DFT results

orthorhombic NbMo$_5$ [No. 65] by r2SCAN+rVV10, for the best-conducting or the mean polarisation (remark: above a zero of ε1 at 2.11 eV that is too damped to count) → energy of the lowest plasmon for the best-conducting or the mean polarisation 11.23 eV
orthorhombic HoNiC$_2$ [No. 38] by r2SCAN, for the best-conducting or the mean polarisation (remark: above a zero of ε1 at 1.37 eV that is too damped to count) → energy of the lowest plasmon for the best-conducting or the mean polarisation 16.79 eV
tetragonal Ta$_3$Mo$_3$N$_4$ [No. 99] by r2SCAN+rVV10, for the best-conducting or the mean polarisation (remark: above a zero of ε1 at 2.35 eV that is too damped to count) → energy of the lowest plasmon for the best-conducting or the mean polarisation 15.59 eV
rhombohedral GeVO$_2$ [No. 166] by r2SCAN, for the best-conducting or the mean polarisation (remark: above a zero of ε1 at 4.22 eV that is too damped to count) → energy of the lowest plasmon for the best-conducting or the mean polarisation 11.64 eV
TiTaC2 [P4/mmm] by r2SCAN, for the best-conducting or the mean polarisation (remark: above a zero of ε1 at 1.73 eV that is too damped to count) → energy of the lowest plasmon for the best-conducting or the mean polarisation 23.34 eV
LaFe4Sb12 [Im-3], wavelength: 633, thickness: 10 by r2SCAN, for the best-conducting or the mean polarisation (remark: above a zero of ε1 at 0.28 eV that is too damped to count) → energy of the lowest plasmon for the best-conducting or the mean polarisation 16.12 eV
cubic Fe$_3$Ge [No. 225] by r2SCAN, for the best-conducting or the mean polarisation (remark: above a zero of ε1 at 1.29 eV that is too damped to count) → energy of the lowest plasmon for the best-conducting or the mean polarisation 21.23 eV
orthorhombic Mg$_5$FeRh$_6$ [No. 71] by r2SCAN, for the best-conducting or the mean polarisation (remark: above a zero of ε1 at 7.41 eV that is too damped to count) → energy of the lowest plasmon for the best-conducting or the mean polarisation 15.66 eV
hexagonal MnPdGe [No. 189] by r2SCAN, for the best-conducting or the mean polarisation (remark: above a zero of ε1 at 2.45 eV that is too damped to count) → energy of the lowest plasmon for the best-conducting or the mean polarisation 16.12 eV
monoclinic In$_3$Te$_2$Se$_2$ [No. 12], wavelength: 633, thickness: 10 by PBEsol, for the best-conducting or the mean polarisation (remark: above a zero of ε1 at 0.83 eV that is too damped to count) → energy of the lowest plasmon for the best-conducting or the mean polarisation 14.39 eV
tetragonal PbY$_2$O$_2$ [No. 139] by r2SCAN+rVV10, for the best-conducting or the mean polarisation → energy of the lowest plasmon for the best-conducting or the mean polarisation 2.34 eV
Ti3SiN2 [P63/mmc], wavelength: 633, thickness: 10 by PBEsol, for the best-conducting or the mean polarisation (remark: above a zero of ε1 at 0.37 eV that is too damped to count) → energy of the lowest plasmon for the best-conducting or the mean polarisation 15.68 eV
Ba3Ru2O9 [R-3c] by r2SCAN, for the best-conducting or the mean polarisation → energy of the lowest plasmon for the best-conducting or the mean polarisation 1.07 eV
Ta3In [P4/mmm] by r2SCAN, for the best-conducting or the mean polarisation (remark: above a zero of ε1 at 0.83 eV that is too damped to count) → energy of the lowest plasmon for the best-conducting or the mean polarisation 19.52 eV
hexagonal ScPtSn [No. 190] by r2SCAN, for the best-conducting or the mean polarisation (remark: above a zero of ε1 at 0.73 eV that is too damped to count) → energy of the lowest plasmon for the best-conducting or the mean polarisation 11.59 eV
Li4Pd3 [I4/mmm] by r2SCAN, for the best-conducting or the mean polarisation → energy of the lowest plasmon for the best-conducting or the mean polarisation 7.23 eV
Ho2MnOs3 [R-3m] by r2SCAN, for the best-conducting or the mean polarisation (remark: above a zero of ε1 at 0.72 eV that is too damped to count) → energy of the lowest plasmon for the best-conducting or the mean polarisation 16.00 eV
hexagonal Ni$_2$MnTe$_3$ [No. 194] by r2SCAN+rVV10, for the best-conducting or the mean polarisation (remark: above a zero of ε1 at 0.25 eV that is too damped to count) → energy of the lowest plasmon for the best-conducting or the mean polarisation 17.96 eV
trigonal Ge$_2$Te$_3$ [No. 162] by r2SCAN, for the best-conducting or the mean polarisation (remark: above a zero of ε1 at 0.71 eV that is too damped to count) → energy of the lowest plasmon for the best-conducting or the mean polarisation 16.92 eV
tetragonal Sc$_2$Mo [No. 129] by r2SCAN+rVV10, for the best-conducting or the mean polarisation (remark: above a zero of ε1 at 1.90 eV that is too damped to count) → energy of the lowest plasmon for the best-conducting or the mean polarisation 11.69 eV
In8Se [I4/mmm] by r2SCAN, for the best-conducting or the mean polarisation → energy of the lowest plasmon for the best-conducting or the mean polarisation 11.67 eV
monoclinic Ba$_4$Rh$_3$C$_5$ [No. 12] by r2SCAN, for the best-conducting or the mean polarisation (remark: above a zero of ε1 at 1.59 eV that is too damped to count) → energy of the lowest plasmon for the best-conducting or the mean polarisation 20.08 eV
monoclinic K$_3$Cu$_8$Te$_2$S$_4$ [No. 12] by r2SCAN+rVV10, for the best-conducting or the mean polarisation (remark: above a zero of ε1 at 1.21 eV that is too damped to count) → energy of the lowest plasmon for the best-conducting or the mean polarisation 14.22 eV
orthorhombic Ga$_5$Ge [No. 65] by r2SCAN, for the best-conducting or the mean polarisation → energy of the lowest plasmon for the best-conducting or the mean polarisation 14.55 eV
orthorhombic Co$_3$AlSi$_5$ [No. 44] by r2SCAN, for the best-conducting or the mean polarisation (remark: above a zero of ε1 at 2.11 eV that is too damped to count) → energy of the lowest plasmon for the best-conducting or the mean polarisation 20.03 eV
ScPtIn [P-62m] by r2SCAN, for the best-conducting or the mean polarisation (remark: above a zero of ε1 at 1.15 eV that is too damped to count) → energy of the lowest plasmon for the best-conducting or the mean polarisation 11.78 eV
orthorhombic HoIrSi$_2$ [No. 63] by r2SCAN, for the best-conducting or the mean polarisation (remark: above a zero of ε1 at 3.22 eV that is too damped to count) → energy of the lowest plasmon for the best-conducting or the mean polarisation 18.67 eV
theta-CuAl$_2$ by r2SCAN, for the best-conducting or the mean polarisation → energy of the lowest plasmon for the best-conducting or the mean polarisation 16.30 eV
monoclinic LiCu$_3$Ge [No. 11] by r2SCAN, for the best-conducting or the mean polarisation (remark: above a zero of ε1 at 2.42 eV that is too damped to count) → energy of the lowest plasmon for the best-conducting or the mean polarisation 14.92 eV
Pd3Se2 [R32], wavelength: 550, thickness: 10 by r2SCAN+rVV10, for the best-conducting or the mean polarisation (remark: above a zero of ε1 at 0.48 eV that is too damped to count) → energy of the lowest plasmon for the best-conducting or the mean polarisation 17.05 eV
monoclinic Ca$_3$NiSn$_3$ [No. 12], wavelength: 633, thickness: 10 by r2SCAN, for the best-conducting or the mean polarisation (remark: above a zero of ε1 at 1.33 eV that is too damped to count) → energy of the lowest plasmon for the best-conducting or the mean polarisation 13.24 eV
NbPtGe [Pnma] by r2SCAN, for the best-conducting or the mean polarisation (remark: above a zero of ε1 at 0.72 eV that is too damped to count) → energy of the lowest plasmon for the best-conducting or the mean polarisation 21.34 eV